Calculated properties

[HSE06] O vacancy with 2 N in place of 2 O beside it near the interface of amorphous SiO2 on β-Ga2O3(-201), β-Ga2O3, d = 1.0 Å from interface 1 (remark: one site in one model; a metastable level; involves a charge at which two N have bonded as N2 or its anion; the defect moves or rebonds away from this site; includes a wider rearrangement of the stack; this method missed its lab check): transition level above valence band of β-Ga2O3 (+4/+3) = 2.33 eV, transition level above valence band of β-Ga2O3 (+3/+2) = 2.32 eV
[TASK] C on O's site near the interface of amorphous Al2O3 on β-Ga2O3(-201), β-Ga2O3, d = 0.8 Å from interface 1 (remark: one site in one model; the defect moves or rebonds away from this site; includes a wider rearrangement of the stack; the same calculation in HSE06 missed its lab check): transition level above valence band of β-Ga2O3 (+6/+4) = 1.58 eV